Computed values

## Zn6TeS2Se3 (space group C2, No. 5)
PET-OMAD-S+D3(BJ) (machine-learned potential) results
E_form: -0.63 eV per atom

## SnSi11 (space group R3, No. 146)
DFT (LDA) results
unit cell dimension a: 6.687 angstrom
cell length c: 19.16 angstrom

## Ga2TeSe (space group P3m1, No. 156), free-standing 2D crystal, 1 monolayer
r2SCAN+D3(BJ) results
remark: doubtful
EA: 4.03 eV

## TiMoSe2Te2 (space group P-6m2, No. 187), -0.8% biaxial strain in the (0001) plane, indexed on the ordered cell
DFT (LDA) results
average DOS within approximately ±0.4 eV of the Fermi level: 0.520 states/eV per atom

## AlScO3 (space group C2/m, No. 12)
DFT-PBEsol results
theoretical density: 3.551 g cm⁻³
mean distance to the closest neighbouring atom: 1.829 angstrom
unit cell dimension a: 12.60 angstrom
unit-cell edge length b: 3.116 angstrom
cell length c: 5.840 angstrom
conventional unit cell angle β: 101.8 degrees
observed: AlScO3 (perovskite, Pnma): density 4.28 g/cm³

## LiAuSn, (10-10) surface slab, ca. 8 Å thick, outermost tin exchanged for magnesium
DFT-PBEsol results
E_vac − E_F: 3.52 eV

## zinc-blende ZnSe (space group F-43m), (110) surface, 15.9 Å film
GLLB-SC results
computed minimum direct band gap: 2.868 eV
observed: bulk ZnSe (F-43m): band gap 2.58 eV (298 K)

## VReS4 (space group P-6m2, No. 187), sulfur-site antimony (next to 3 Re), x_Sb = 25%
DFT-PBE results
average DOS within approximately ±0.4 eV of the Fermi level: 0.401 states/eV per atom
spin polarization near the Fermi level: -19.55 %
M_tot per cell: 0.530 μ_B
maximum spin magnetic moment on a single atom: 0.626 μ_B

## Nb3TaAl8 (space group Cm)
DFT-PBEsol results
mean nearest-neighbour (NN) distance of niobium for a coordination number of 12: 2.844 angstrom

## Sr2ZrSnO6 (space group I4/m), neutral Zr-on-Sr antisite, 30-atom cell
DFT-HSE06 results
remark: doubtful: the moment doesn't fit the electron count, so bands are partly filled on this k-mesh
computed largest energy gap near the Fermi level: 3.624 eV
computed gap between the highest occupied and lowest unoccupied levels: 0.000 eV
M_tot per cell: 1.247 μ_B
maximum spin magnetic moment on a single atom: 0.707 μ_B

## Mg6S3SeTe2 (space group Pmm2, No. 25), neutral magnesium-site vacancy (site 5 of 6), calculated in a cell of 24 atoms
DFT-PBEsol results
remark: doubtful: the moment doesn't fit the electron count, so bands are partly filled on this k-mesh
M_tot per cell: 0.874 μ_B
maximum spin magnetic moment on a single atom: 0.108 μ_B

## ilmenite-type NaBiO3, sodium-site silver, site fraction 1/6
DFT-r2SCAN results
unit cell dimension a: 5.612 angstrom
cell length c: 15.84 angstrom
mean distance between the dopant and its 6 nearest neighbours: 2.458 angstrom
ΔV_atom/V_atom: 0.593 %

## W2Se3Te (space group P21/m, No. 11), free-standing 2D crystal, 1 monolayer
PBE+D3(BJ) results
remark: doubtful
ionisation energy: 5.14 eV

## rutile VO2 (space group P42/mnm, No. 136), (001) surface plane, 7.0 Å thick film
DFT-PBEsol results
average DOS within approximately ±0.2 eV of the Fermi level: 0.472 states/eV per atom
spin polarization near the Fermi level: 81.22 %
maximum spin magnetic moment on a single atom: 0.916 μ_B

## wurtzite GaP (space group P63mc, No. 186), (11-20) surface plane, 3.8 Å thick film
PBE+D3(BJ) results
ionisation energy: 5.78 eV
observed: GaP (F-43m): ionisation energy 6.01 eV

## Ga8P5N3 (space group I4/mmm, No. 139)
DFT-PBE results
remark: doubtful: the cell and its end members may not have kept one structure
GaN–GaP mixing energy (Fm-3m endmembers as reference): 273.6 meV atom⁻¹